Computed values

crystal  symmetry  case  theory  remark  result
BiP6F3  P-1  -  r²SCAN+rVV10  -  volume 17.6 Å3/atom
NaLaTi2O6  R32  -  r²SCAN+rVV10  -  E_f -3.37 eV/atom
LiNi3O4  Cmmm, no. 65  -  r²SCAN+U  -  crystal density 5.82 g/cm3; energy relative to competing phases 15 meV atom⁻¹; N(EF) 0.06 per eV per atom
Sr2BiRuO6  P21/c, no. 14  -  r²SCAN  -  E_f -2.04 eV/atom
Y4Mg3Co2  P2/m, no. 10  -  r²SCAN  -  crystal density 4.15 g/cm3; energy relative to competing phases 10 meV atom⁻¹; atomization energy per atom 3.55 eV/atom; N(EF) 0.73 per eV per atom
CrMo3F12  R-3, no. 148  -  GGA-PBE  -  calculated direct band gap 0.91 eV
La2HfN3F  P4/nmm, no. 129  -  GGA-PBE  -  E_f -2.00 eV/atom
LaAuAl  Pnma, no. 62  -  GGA-PBEsol  -  crystal density 9.05 g/cm3; N(EF) 0.67 per eV per atom
LiSmO2  Pnma, no. 62  -  r²SCAN  4f moments left out  net magnetization 0.00 μB/atom
SrPt2Zn2  I4/mmm, no. 139  no spin  r²SCAN  -  B0 100 GPa
Na6ZnO4  P63mc  -  r²SCAN  -  crystal density 3.12 g/cm3; energy relative to competing phases -7 meV atom⁻¹; atomization energy per atom 3.22 eV/atom
Cs2SrI2Cl2  I4/mmm, no. 139  -  HSE06  -  calculated bandgap 5.26 eV
LiTiF4  I41md, no. 109  -  HSE06  -  calculated direct band gap 2.96 eV
Pb2CuMoO6  C2/c, no. 15  -  r²SCAN  -  crystal density 6.35 g/cm3; atomization energy per atom 4.74 eV/atom
InPaF6  R-3m, no. 166  -  r²SCAN  -  crystal density 5.11 g/cm3; energy relative to competing phases 87 meV atom⁻¹; atomization energy per atom 5.21 eV/atom
CaGa2Ge2  P-3m1  -  r²SCAN  -  volume 21.6 Å3/atom
NbReO4Cl4  C2, no. 5  -  r²SCAN+rVV10  -  energy relative to competing phases 19 meV atom⁻¹; atomization energy per atom 4.85 eV/atom
LuAgTe2  P3m1, no. 156  -  r²SCAN+rVV10  -  E_f -0.96 eV/atom
NbMoB4  P6/mmm, no. 191  -  GGA-PBE  -  volume 9.0 Å3/atom
Na2Li4CoO4  P42/nmc, no. 137  -  r²SCAN  the magnetic order is undecided  largest local moment 2.41 μ_B; spontaneous magnetization 0.30 T
BaSi2O5  Pnma  -  HSE06  -  calculated direct band gap 6.77 eV
GdPd2Al3  P6/mmm, no. 191  -  r²SCAN  -  calculated bandgap 0.00 eV
NaInTe2  Ibam, no. 72  -  r²SCAN+rVV10  -  calculated direct band gap 1.15 eV
Ti3Te  Fm-3m  -  r²SCAN  -  E_f -0.18 eV/atom